DFT results

According to r2SCAN with a full core hole, an O atom (of a hydroxyl; neighbours Zn at 2.11 Å (which has 4 O), In at 2.24 Å (5 O), Zn at 2.25 Å (4 O); H at 0.975 Å; 0.98 Å from the defect) at interstitial H (charge +1; as a hydroxyl; nearest metals Zn at 2.4 Å, Zn at 2.4 Å, Ga at 2.7 Å, In at 2.9 Å and Zn at 3.4 Å) in amorphous InGaZnO4 of low density (4.75 g/cm³) (1 eV broadening, energy scale calibrated to ZnO's measured peak) (remark: not checked against measurements; a learned potential made the glass) has a X-ray absorption cross-section σ at O K-edge peak 1 of 2 of 1.27 Mb and a maximum cross-section σ_max of O K-edge absorption peak 2 of 2 of 0.96 Mb.